Formula; Case; Theory; Remark; Result
Ru(dmpd)2 adsorbed on Ru(10-15) precovered with 11.8 H per nm²; 1.69 nm² cell, dmpd: 2,4-dimethylpentadienyl; r2SCAN+rVV10//rev-vdW-DF2; "the same calculation in rev-vdW-DF2 missed its lab check on clean surfaces; an adsorbed state may be short-lived"; E_ads (negative if bound) -2.88 eV
IrF6 adsorbed on C2H5-precovered Ir(111) with 4.8 C2H5 per nm²; 1.03 nm² of surface per periodic cell; rev-vdW-DF2; this method missed its lab check on clean surfaces; "E_ads (negative if bound) -2.38 eV; adsorption energy difference from the bare surface (positive if weaker) -0.04 eV"
Co(CO)3(NO) adsorbed on Si-terminated CoSi2(111) precovered with 3.6 CO per nm²; 1.12 nm² cell; r2SCAN+rVV10//rev-vdW-DF2; the same calculation in rev-vdW-DF2 missed its lab check on clean surfaces; E_ads (negative if bound) -0.83 eV
O2 adsorbed on bare TiC(100); coverage 0.82 per nm², intact; r2SCAN+rVV10; "this method missed its lab check; at best metastable, as a reacted form is lower in r2SCAN+rVV10"; adsorption energy E_ads (negative = exothermic) -0.70 eV
Mo(N(CH3)2)4 adsorbed on Mo(321) precovered with 6.6 CO per nm²; 1.67 nm² cell; optB88-vdW//rev-vdW-DF2; "the same calculation in rev-vdW-DF2 missed its lab check on clean surfaces; the layer rearranges into a higher form than its reference, and a lower one may exist"; E_ads (negative if bound) -3.15 eV
Si2H6 adsorbed on bare bixbyite In2O3(111); coverage 0.56 per nm², intact; ωB97M-V//r2SCAN+rVV10; "not checked against measurements; at best metastable, as a reacted form is lower in r2SCAN+rVV10"; adsorption energy E_ads (negative = exothermic) -0.74 eV
XeF2 on CH3-terminated Si(111), all top-layer Si dangling bonds capped by CH3; undissociated, 0.87 molecules/nm²; HSE06-D3//r2SCAN+rVV10; "not checked against measurements; the gap nearly closes, so it's sensitive to the cell and method; at best metastable, as a reacted form is lower in r2SCAN+rVV10"; adsorption energy E_ads (negative = exothermic) -0.23 eV
OH/anatase TiO2(001) adsorption system with a bare substrate; undissociated, 0.78 molecules/nm²; RPBE-D3//r2SCAN+rVV10; "not checked against measurements; the real surface's reconstruction is left out; the surface is metastable, as it has a lower form; a bond of the surface opens"; adsorption energy E_ads (negative = exothermic) -2.08 eV
Ta(NMe2)5 adsorbed on aminated monoclinic HfO2(001), with 3.8 bridging NH2 and 3.8 bridging OH per nm²; undissociated, 0.95 molecules/nm²; rev-vdW-DF2//r2SCAN+rVV10; "not checked against measurements; the surface is metastable, as it has a lower form"; adsorption energy E_ads (negative = exothermic) -0.88 eV
MoCl5 adsorbed on fluorinated wurtzite ZnO(10-10), with 11.9 F per nm²; coverage 0.75 per nm², intact; HSE06-D3//r2SCAN+rVV10; "not checked against measurements; partly dissociated, with a bond stretched by over 18%; the surface is metastable, as it has a lower form; at best metastable, as a reacted form is lower in r2SCAN+rVV10; a bond of the surface opens"; adsorption energy E_ads (negative = exothermic) -2.31 eV
SiMe3(NMe2) adsorbed on InP(100)-(2×2), ending in P dimers with one H each; undissociated, 0.72 molecules/nm²; ωB97M-V//r2SCAN+rVV10; not checked against measurements; adsorption energy E_ads (negative = exothermic) -0.74 eV
octafluorocyclobutane adsorbed on hydroxylated bixbyite Y2O3(111), with 3.1 bridging OH per nm²; coverage 0.52 per nm², intact; HSE06-D3//r2SCAN+rVV10; not checked against measurements; adsorption energy E_ads (negative = exothermic) -0.48 eV
atomic I adsorbed on Al-terminated Al3Ti(110) precovered with 10.7 C per nm²; 1.4 nm² cell; r2SCAN+rVV10//rev-vdW-DF2; "the same calculation in rev-vdW-DF2 missed its lab check on clean surfaces; the surface itself rearranges; the layer rearranges into a lower form than its reference; the layer has a lower arrangement that the search missed; may include a further rebuilding of the surface"; E_ads (negative if bound) -3.88 eV
adsorbed SiCl3I on Si/Ti-terminated Ti5Si3(0001); -; optB88-vdW//rev-vdW-DF2; "the same calculation in rev-vdW-DF2 missed its lab check; the program warned about an electronic state"; "E_ads (negative if bound) -2.61 eV; formation energy referenced to gas-phase HCl, SiH4, HI and H2 -5.70 eV"
H2O2/Ni(111), clean surface; undissociated, 1.20 molecules/nm²; r2SCAN+rVV10; "this method missed its lab check; at best metastable, as a reacted form is lower in r2SCAN+rVV10"; adsorption energy E_ads (negative = exothermic) -0.72 eV
SiH3Cl adsorbed on Si-terminated Mo3Si(110) precovered with 17.7 F per nm²; 1.35 nm² cell; r2SCAN+rVV10//rev-vdW-DF2; "the same calculation in rev-vdW-DF2 missed its lab check on clean surfaces; the surface itself rearranges"; E_ads (negative if bound) -0.28 eV
O3 adsorbed on chlorinated α-Al2O3(0001) bearing 5.1 terminal Cl and 5.1 bridging OH per nm²; undissociated, 0.73 molecules/nm²; r2SCAN+rVV10; not checked against measurements; adsorption energy E_ads (negative = exothermic) -0.44 eV
Al(CH3)2Cl adsorbed on Rh(100); -; RPBE//rev-vdW-DF2; "the same calculation in rev-vdW-DF2 missed its lab check; some starts fell apart, so it may be short-lived"; "E_ads (negative if bound) -0.81 eV; energy of formation from Al(s), CH4(g), HCl(g) and H2(g) -0.56 eV"
Al(CH3)2Cl* on Al-terminated θ-CuAl2(001) with 2.2 dmap/nm²; 1.83 nm² cell, dmap: 1-dimethylamino-2-propoxide; optB88-vdW//rev-vdW-DF2; "the same calculation in rev-vdW-DF2 missed its lab check on clean surfaces; the surface itself rearranges"; E_ads (negative if bound) -1.49 eV
octafluorocyclobutane adsorbed on bare β-Si3N4(0001); undissociated, 0.67 molecules/nm²; ωB97M-V//r2SCAN+rVV10; "not checked against measurements; the surface is metastable, as it has a lower form; at best metastable, as a reacted form is lower in r2SCAN+rVV10"; adsorption energy E_ads (negative = exothermic) -0.70 eV
BCl3/Ge(111):H, with each top-layer Ge bonded to a single H; undissociated, 0.80 molecules/nm²; ωB97M-V//r2SCAN+rVV10; not checked against measurements; adsorption energy E_ads (negative = exothermic) -0.31 eV
pyridine adsorbed on α-cristobalite SiO2(101) with 4.9 Cl per nm²; undissociated, 0.61 molecules/nm²; RPBE-D3//r2SCAN+rVV10; not checked against measurements; adsorption energy E_ads (negative = exothermic) -0.33 eV
Ni(PF3)4 adsorbate on NiAl(100), Al-terminated; -; rev-vdW-DF2; "this method missed its lab check; some starts fell apart, so it may be short-lived"; "E_ads (negative if bound) -0.43 eV; energy of formation from Ni(s), HF(g), PH3(g) and H2(g) -7.95 eV"
WF6 adsorbed on fluorinated MgO(111), with 13.1 bridging F per nm²; coverage 1.09 per nm², intact; r2SCAN+rVV10; not checked against measurements; adsorption energy E_ads (negative = exothermic) -0.29 eV